compound; symmetry; case; functional; remark; result
the reaction CH3CH* → CH3* + CH* on Ir(211); -; -; harmonic transition-state theory on r²SCAN+rVV10//rev-vdW-DF2; the same calculation in rev-vdW-DF2 missed its lab check on barriers; "decadic logarithm of the forward rate coefficient in s⁻¹ at 200 °C 3.2; decadic logarithm of the forward rate coefficient in s⁻¹ at 300 °C 4.9; decadic logarithm of the forward rate coefficient in s⁻¹ at 400 °C 6.1; log10 of the reverse reaction rate per site in s⁻¹ at unit coverages and 300 °C 0.1"
Si-Si bond cleavage in Si(OH)3-SiH3 (a cluster model of silicon) by HF2⁻ in aqueous solution; -; 3 further explicit waters, etchant at 1 mol/L, associative path; r²SCAN-D4/SMD//B3LYP-D4; "this method missed its lab check; the change with temperature is unreliable"; lg(k/s⁻¹) per bond from Eyring theory at 80 °C and c(etchant) = 1 mol/L 4.5
Ga at the fcc Al Σ5 (210)[001] symmetric tilt GB; -; substituting on the most compressed Al site, one solute atom per 0.89 nm²; r²SCAN; this method missed its lab check; energy of the segregated solute minus that of the solute on a substitutional site in bulk Al -0.01 eV
clean Cu(111) vs. methylated amorphous SiO2 as a proxy for SiOCH, with Si-CH3 and OH densities of 2.8 and 1.4 nm⁻²; -; "initial uptake of RuO4 after the inhibitor diethyl sulfide (100 Pa; a full layer wherever it stays), precursor at 10 Pa"; transition-state theory on rev-vdW-DF2//r²SCAN+rVV10 (no better than guessing on published processes); "this method missed its lab check on sticking probabilities; first steps on ideal surfaces, not a film's selectivity; one patch of a glass that a learned potential made; the slab may have a lower form; this approach missed its lab check on selectivity; uptake on Cu(111) is rough; uptake on SiOCH may be too low"; "log10 of the uptake rate ratio of Cu(111) to SiOCH at 150 °C 13.8; log10 of the uptake rate ratio of Cu(111) to SiOCH at 250 °C 11.9; log10 of the uptake rate ratio of Cu(111) to SiOCH at 350 °C 10.6"
Ge impurity in the Σ5 (001) twist GB of bcc Mo; -; one solute atom per 0.99 nm²; r²SCAN; not checked against measurements; free-surface segregation energy, ΔE_seg^FS, relative to substitutional solute in bulk Mo, for the lowest-energy site on either fracture surface (negative = segregation favored) -2.48 eV
cluster of 6 Pt atoms on the clean Ti termination of TiN(111); -; lowest form found, unreacted with the surface; RPBE; "the same calculation in r2SCAN+rVV10 missed its lab check; a larger cell may hold a lower, longer shape; the slab's magnetism may be an artefact; a cluster came too near its periodic image"; "cluster binding energy per atom vs. separated adatoms on the surface (positive = bound) 0.02 eV; detachment energy of one atom to an isolated adatom -0.35 eV; E_form per atom (vs. bulk metal) -1.36 eV; cohesive energy per atom of the adsorbed cluster, including its bonding to the surface, vs. free atoms (positive = bound) 6.19 eV; binding energy relative to separate adsorbed clusters of 4 and 2 atoms (positive if bound) -0.23 eV; binding energy relative to separate adsorbed clusters of 3 and 3 atoms (positive if bound) -0.17 eV"
gaseous dmap; -; name: 1-dimethylamino-2-propoxyl radical; binary-encounter-Bethe (BEB) theory on Hartree-Fock orbitals with an ωB97M-V threshold; not checked against measurements; "k_ion (Maxwellian electrons, k_BT = 2 eV) 3.2e-16 m³/s; k_ion (Maxwellian electrons, k_BT = 3 eV) 2.4e-15 m³/s; k_ion (Maxwellian electrons, k_BT = 5 eV) 1.7e-14 m³/s; k_ion (Maxwellian electrons, k_BT = 10 eV) 9.7e-14 m³/s"
orthorhombic IrYSi; Pnma, #62; r2SCAN structure, axes b < a < c; HSE06; -; "areal ballistic conductance for transport normal to the (001) plane 0.180 ×10¹⁵ S/m²; areal ballistic conductance for transport normal to the (100) plane 0.148 ×10¹⁵ S/m²; areal ballistic conductance for transport normal to the (010) plane 0.236 ×10¹⁵ S/m²; areal ballistic conductance for transport normal to the (110) plane 0.218 ×10¹⁵ S/m²; areal ballistic conductance for transport normal to the (101) plane 0.166 ×10¹⁵ S/m²; areal ballistic conductance for transport normal to the (011) plane 0.238 ×10¹⁵ S/m²"
isolated Ar⁰–Sr⁰ atom pair; -; lowest electronic state found, classical scattering by the repulsive part of the potential, by centre-of-mass energy; scalar-relativistic Hartree-Fock; not checked against measurements; "MTCS at 100 eV 4.66 Å²; MTCS at 300 eV 2.60 Å²; MTCS at 1000 eV 1.22 Å²; MTCS at 3000 eV 0.580 Å²"
an isolated pair of neutral N and Tl atoms; -; lowest electronic state found, head-on collision, by centre-of-mass energy; scalar-relativistic MP2; "not checked against measurements; lacks spin-orbit coupling, which matters here"; "r_min at 1 eV 1.655 Å; r_min at 3 eV 1.525 Å; r_min at 10 eV 1.349 Å; r_min at 30 eV 1.152 Å; r_min at 100 eV 0.910 Å"
lone Cu atom on free-standing graphene with a six-atom hole made by deleting a single ring; -; -; r²SCAN+rVV10; this method missed its lab check; "adsorption energy at the most stable site, relative to the isolated atom (positive = bound) 5.12 eV; adsorption energy at the most stable site relative to bulk Cu, negative if more stable than the bulk -0.99 eV; energy of the lowest-energy site referenced to the adatom on the pristine sheet -4.50 eV"
Ti(0001) + 0.8 Cl nm⁻² (terrace); -; etch step *TiCl + *Cl → TiCl2(g) (the Ti is an adatom, and takes Cl from the terrace), 1.19 nm² cell; r²SCAN+rVV10; "not checked against measurements; r2SCAN+rVV10's magnetism here may be an artefact; the open-shell product is less sure"; "ΔE to the separated products 4.69 eV; desorption energy (E_des) of the gas-phase product 4.56 eV; energy cost of releasing the gaseous product from its lowest adsorbed form found 4.61 eV"
unimolecular dissociation pathway Ga(SiCl3)Cl2⁻ → SiCl3⁻ + GaCl2 in vacuum; -; -; ωB97M-V//ωB97X-D3(BJ); not checked against measurements; 0 K dissociation energy 1.92 eV
diamond cubic Si; Fd-3m; Sb on Si's site next to interstitial N, charge 0, Cs symmetry; HSE06 at r²SCAN's lattice; -; mean N–Si distance over 2 neighbors of the defect N atom in a 64-site cell with one k-point 1.717 Å
zinc blende AlN co-doped with 4.17% Zn and 2.08% V on the cation sites; -; stress-free, one quasi-random Al45Zn2VN48 cell; r²SCAN+rVV10; -; "ECN(Al) 4.0; average bond distance of Al to its bonded neighbors 1.889 Å; ECN(V) 4.0; average bond distance of V to its bonded neighbors 1.820 Å; ECN(Zn) 4.0; average bond distance of Zn to its bonded neighbors 2.015 Å"
2×1-reconstructed clean Ge(001); -; "reaction Ge2H6(g) → GeH3* + GeH3* (dissociative adsorption; the two halves go to facing atoms of two dimer rows) at whichever two nearby dimer atoms give the lowest path (bare Ge and bare Ge), 2.56 nm² cell"; transition-state theory on r²SCAN+rVV10; this method missed its lab check on barriers; "log10 of the reaction rate per free site in s⁻¹ from the gas at 1 Torr and 300 °C 1.1; log10 of the reaction rate per free site in s⁻¹ from the gas at 1 Torr and 400 °C 1.2; log10 of the reaction rate per free site in s⁻¹ from the gas at 1 Torr and 500 °C 1.2; log10 of the rate coefficient in s⁻¹ for crossing the barrier out of the adsorbed state at 300 °C 7.1; log10 of the rate coefficient in s⁻¹ for crossing the barrier out of the adsorbed state at 400 °C 7.9; log10 of the rate coefficient in s⁻¹ for crossing the barrier out of the adsorbed state at 500 °C 8.4"
polar orthorhombic (Pca21) ZrO2 with Co on 9.38% of the cation sites and compensating vacancies on 4.69% of the O sites; -; stress-free, one quasi-random Zr29Co3O61 cell; r²SCAN+rVV10; -; "density (ρ) 5.838 g/cc; effective frequency of the polar phonons 304 cm⁻¹"
[Cu(CN)3]²⁻ dissolved in water; -; "trigonal planar, singlet, ligand bound by 3 C; ligand, in any protonation state: cyanide"; ωB97M-V/SMD//B3LYP-D4 with no outer waters; -; Wiberg bond index between Cu and the ligand C atom 0.31
the transition state of the gas-phase ligand exchange Pt(acac)2 + SiH2Cl2 → Pt(acac)Cl + SiH2ClOC(CH3)(CHC(CH3)(O)); -; "singlet path, step 2 of 2; acac: acetylacetonate"; ωB97X-D3(BJ); -; "separation of the silicon and oxygen atoms between which the reaction forms a bond 1.75 Å; MBO of the Si–O bond that forms in the reaction 0.85"
gaseous Hhfac; -; name: hexafluoroacetylacetone (enol); ωB97M-V//ωB97X-D3(BJ); -; "ΔE for cation relaxation from the neutral equilibrium structure -0.35 eV; negative-ion energy change on relaxing from the neutral's geometry -0.49 eV"
tetragonal P42/nmc phase of Hf0.5Zr0.5O2 with 3.12% of the O sublattice left vacant without charge compensation; -; stress-free, one quasi-random Hf16Zr16O62 cell; r²SCAN+rVV10; -; "mean Born effective charge on Hf atoms 5.40 e; mean Born effective charge on Zr atoms 5.13 e; mean Born effective charge on O atoms -2.72 e"
reaction Rh(acac)(cod)* → Rh(cod)* + acac* on Rh(111); -; acac: acetylacetonate, cod: 1,5-cyclooctadiene; harmonic transition-state theory on RPBE//rev-vdW-DF2; the reactant is unbound in this method, so this means little; "decadic logarithm of the forward rate coefficient in s⁻¹ at 200 °C 12.9; decadic logarithm of the forward rate coefficient in s⁻¹ at 300 °C 13.1; decadic logarithm of the forward rate coefficient in s⁻¹ at 400 °C 13.1"
hafnon (HfSiO4); -; O-site vacancy, charge -1, spin 1/2, about Cs symmetry, nucleus: Si with 3 O at 1.69 Å, 2.91 Å from the atom with the most spin; HSE06; this charge is never the stable one; "Voronoi atomic spin population ρ 0.093 electrons; local p-channel spin population (PAW-sphere projection) 0.006 electrons; d-projected spin magnetization within the atom's PAW sphere 0.012 electrons"
monoclinic ZrO2; P21/c; Cl on O's site next to interstitial H, in its lowest form at each charge; HSE06; not checked against measurements; "lowest eigenvalue of the elastic dipole tensor in charge state 0 (positive for lattice expansion) 2.3 eV; median of the three elastic dipole tensor eigenvalues for the defect with charge 0 (positive when the crystal tends to expand) 7.0 eV; maximum eigenvalue of the elastic dipole tensor P_ij for q = 0 (positive = expansive) 18.3 eV"
nitrogen in-diffusion at Ru(0001); -; the most weakly bound atom of an adsorbed layer of 5.2 N atoms/nm² (3 per cell), with the others left on the surface, from its most stable site up to 2.15 Å deep to that 2.15 to 4.3 Å deep; r²SCAN+rVV10 on rescaled rev-vdW-DF2 geometries; not checked against measurements; overall barrier height excluding zero-point energy 1.79 eV
O-site N dopant in low-density a-InGaZnO4 (4.75 g/cc); -; at an O site originally bonded to Ga at 1.86 Å, Zn at 1.96 Å, Zn at 2.00 Å, Zn at 2.07 Å, Fermi level at the conduction band minimum, against ½N2 and ½O2; HSE06; "a learned potential made the glass; not checked against measurements, and a related check on crystals missed; one site in one model"; "formation energy in charge state +1 6.48 eV; formation energy in charge state -1 3.95 eV"
monoclinic HfO2; P21/c, #14; H-vacancy pair (H_i–V_O), charge +1, on the O site with 3 Hf at 2.04 to 2.14 Å; r²SCAN; "such values missed their lab check, which had only other elements; the H fills the vacancy; the frozen core may make Hf's shifts 10 to 20% too large"; "initial-state Hf 4f core-level binding-energy shift relative to the perfect crystal (single atom 2.1 Å from the defect center, lower value of the 2 inequivalent sites at that distance) 0.35 eV; initial-state chemical shift of the hafnium 4f binding energy, referenced to the perfect lattice, for the atom with the higher value of 2 distinct kinds lying 2.1 Å from the centre of the defect 0.47 eV; defect-induced change in the 4f binding energy of one hafnium atom 2.2 Å from the center of the defect (initial-state model, relative to the perfect crystal) 0.30 eV; defect-induced change in the 4f binding energy of one hafnium atom 3.6 Å from the center of the defect (initial-state model, relative to the perfect crystal) 0.20 eV"
amorphous multicomponent oxide with In, Ga and Zn cations in a mole ratio of 3:1:2; -; "Ga atom (neighbours O at 1.83, 1.92, 1.93, 1.98 and 2.17 Å; nearest metal In at 3.09 Å), defect-free, quenched sample 4"; r²SCAN; "not checked against measurements; a learned potential made the glass"; initial-state ΔBE(Ga 1s) vs. the Ga mean in the defect-free film 0.06 eV
amorphous SiO2 with 4.1 OH per nm²; -; "C atom (in a molecule with no bond to the surface; bonded to H, C and 2 Co) of intact adsorbed dicobalt hexacarbonyl tert-butylacetylene, coverage 0.69 per nm²"; r²SCAN on r²SCAN+rVV10 geometries; "one small patch, and a learned potential made the glass; the surface is metastable, as it has a lower form"; "ground-state q_Bader(C) -0.31 e; final-state partial charge on C from Bader analysis, including the charge of the core hole -1.25 e; gain in QTAIM electron population of the adsorbate due to the core hole (exaggerates the charge transfer) 0.06"
beta-Si3N4; P63/m, #176; Ta at the Si position, with the pure elements as reservoirs; rev-vdW-DF2 with HSE06 band edges; not checked against measurements; "formation energy (E_F = E_g/2) 2.77 eV; most stable charge state with the Fermi level at midgap 1 e"
L12-ordered Au3Cu; -; r2SCAN structure; r²SCAN + Boltzmann transport with a constant mean free path; "this method missed its lab check; the bands' parts of the mean Hall coefficient nearly cancel, so unequal scattering could change even its sign"; "apparent Hall density at T = 295 K based on the magnitude of the average R_H 8.96 ×10²² cm⁻³; μ_Hall/ℓ (T = 295 K, MFP ℓ in nm) 0.681 cm²/(V s)"
the gas-phase dissociative electron attachment e⁻ + Hf(NH2)2(NMe2)2 → Hf(NH2)(NMe2)2⁻ + NH2; -; -; PBE0-D3(BJ)//ωB97X-D3(BJ); not checked against measurements; 0 K thermochemical threshold energy 4.32 eV